Computed values

We ran r2SCAN on Sr2Ga (space group No. 63) and found that its plasma frequency is 1.92 eV, its rms Fermi velocity is 2.60 ×10⁵ m/s, its resistivity times mean free path is 37.0 ×10⁻¹⁶ Ω m², its lowest plasma frequency is 1.63 eV, its highest plasma frequency is 2.10 eV and its resistivity times mean free path along best axis is 31.5 ×10⁻¹⁶ Ω m².
When Ca6Ga2Ge (space group No. 71) is calculated with r2SCAN, the plasma frequency is 1.78 eV, the rms Fermi velocity is 2.91 ×10⁵ m/s, the resistivity times mean free path is 52.3 ×10⁻¹⁶ Ω m², the lowest plasma frequency is 0.87 eV, the highest plasma frequency is 2.59 eV and the resistivity times mean free path along best axis is 30.6 ×10⁻¹⁶ Ω m².
When La3AlO (space group No. 63) is calculated with r2SCAN+rVV10, the plasma frequency is 2.25 eV, the rms Fermi velocity is 2.93 ×10⁵ m/s, the resistivity times mean free path is 30.3 ×10⁻¹⁶ Ω m², the lowest plasma frequency is 1.24 eV, the highest plasma frequency is 3.14 eV and the resistivity times mean free path along best axis is 17.0 ×10⁻¹⁶ Ω m².
When Ba4PtN (space group No. 12) is calculated with r2SCAN+rVV10, the plasma frequency is 1.74 eV, the rms Fermi velocity is 3.04 ×10⁵ m/s, the resistivity times mean free path is 52.7 ×10⁻¹⁶ Ω m², the lowest plasma frequency is 0.69 eV, the highest plasma frequency is 2.75 eV and the resistivity times mean free path along best axis is 22.1 ×10⁻¹⁶ Ω m².
We ran r2SCAN on CaIrO4 (space group P21) and found that its plasma frequency is 0.36 eV, its rms Fermi velocity is 1.11 ×10⁵ m/s, its resistivity times mean free path is 479 ×10⁻¹⁶ Ω m², its lowest plasma frequency is 0.17 eV, its highest plasma frequency is 0.48 eV and its resistivity times mean free path along best axis is 312 ×10⁻¹⁶ Ω m².
When Ba2AlGe (space group No. 11) is calculated with r2SCAN, the plasma frequency is 0.31 eV, the rms Fermi velocity is 1.70 ×10⁵ m/s, the resistivity times mean free path is 956 ×10⁻¹⁶ Ω m², the lowest plasma frequency is 0.23 eV, the highest plasma frequency is 0.40 eV and the resistivity times mean free path along best axis is 646 ×10⁻¹⁶ Ω m².
When Sc4RuAg (space group P4/mmm) is calculated with r2SCAN, the plasma frequency is 2.92 eV, the rms Fermi velocity is 3.13 ×10⁵ m/s, the resistivity times mean free path is 19.9 ×10⁻¹⁶ Ω m², the lowest plasma frequency is 2.27 eV, the highest plasma frequency is 3.20 eV and the resistivity times mean free path along best axis is 17.1 ×10⁻¹⁶ Ω m².
We ran r2SCAN+rVV10 on Ba2AgP3 (space group No. 69) and found that its plasma frequency is 1.96 eV, its rms Fermi velocity is 3.64 ×10⁵ m/s, its resistivity times mean free path is 52.1 ×10⁻¹⁶ Ω m², its lowest plasma frequency is 1.30 eV, its highest plasma frequency is 2.29 eV and its resistivity times mean free path along best axis is 42.7 ×10⁻¹⁶ Ω m².
We ran r2SCAN on Ca8ZnIn2 (space group No. 71) and found that its plasma frequency is 1.68 eV, its rms Fermi velocity is 2.94 ×10⁵ m/s, its resistivity times mean free path is 57.0 ×10⁻¹⁶ Ω m², its lowest plasma frequency is 1.42 eV, its highest plasma frequency is 2.02 eV and its resistivity times mean free path along best axis is 41.3 ×10⁻¹⁶ Ω m².
When MoNiAsO (space group No. 59) is calculated with r2SCAN, the plasma frequency is 3.21 eV, the rms Fermi velocity is 3.43 ×10⁵ m/s, the resistivity times mean free path is 17.3 ×10⁻¹⁶ Ω m², the lowest plasma frequency is 2.03 eV, the highest plasma frequency is 4.35 eV and the resistivity times mean free path along best axis is 9.69 ×10⁻¹⁶ Ω m².
When Y3Al3Si (space group No. 44) is calculated with r2SCAN, the plasma frequency is 2.76 eV, the rms Fermi velocity is 3.92 ×10⁵ m/s, the resistivity times mean free path is 26.1 ×10⁻¹⁶ Ω m², the lowest plasma frequency is 1.59 eV, the highest plasma frequency is 3.48 eV and the resistivity times mean free path along best axis is 17.2 ×10⁻¹⁶ Ω m².
When YZrGa (space group No. 139) is calculated with r2SCAN, the plasma frequency is 3.07 eV, the rms Fermi velocity is 3.33 ×10⁵ m/s and the spin polarisation of current is 17 %.
When CoPdTe6 (space group No. 2) is calculated with r2SCAN, the plasma frequency is 2.73 eV, the rms Fermi velocity is 3.86 ×10⁵ m/s, the resistivity times mean free path is 26.9 ×10⁻¹⁶ Ω m², the lowest plasma frequency is 2.34 eV, the highest plasma frequency is 3.16 eV and the resistivity times mean free path along best axis is 21.3 ×10⁻¹⁶ Ω m².
We ran r2SCAN+rVV10 on Ba8RhAu2 (space group C2/m) and found that its plasma frequency is 1.75 eV, its rms Fermi velocity is 2.77 ×10⁵ m/s, its resistivity times mean free path is 47.3 ×10⁻¹⁶ Ω m², its lowest plasma frequency is 1.59 eV, its highest plasma frequency is 1.87 eV and its resistivity times mean free path along best axis is 44.0 ×10⁻¹⁶ Ω m².
When La6PN4 (space group No. 63) is calculated with r2SCAN, the plasma frequency is 2.33 eV, the rms Fermi velocity is 3.95 ×10⁵ m/s, the resistivity times mean free path is 37.6 ×10⁻¹⁶ Ω m², the lowest plasma frequency is 0.84 eV, the highest plasma frequency is 3.12 eV and the resistivity times mean free path along best axis is 21.0 ×10⁻¹⁶ Ω m².
We ran r2SCAN on Y4Pd2O (space group I4/mmm) and found that its plasma frequency is 2.09 eV, its rms Fermi velocity is 3.00 ×10⁵ m/s, its resistivity times mean free path is 39.2 ×10⁻¹⁶ Ω m², its lowest plasma frequency is 1.11 eV, its highest plasma frequency is 2.43 eV and its resistivity times mean free path along best axis is 30.1 ×10⁻¹⁶ Ω m².